Computed values

[HSE06+D3] CsBiF4 in P21: theoretical E_g^dir = 6.41 eV, volumetric mass density = 5.76 g/cc
[DFT-PBEsol] Ca2MgTl3 in P-3m1, No. 164: volumetric mass density = 7.55 g/cc, density of states at the Fermi level = 0.45 per eV per atom
[DFT-HSE06] KBrF2 in R-3m, No. 166: theoretical E_g^dir = 4.45 eV, volumetric mass density = 2.64 g/cc, energy relative to competing phases = -48 meV atom⁻¹
[r²SCAN+rVV10] 2H-WTe2: magnetic moment = 0.00 Bohr magnetons per atom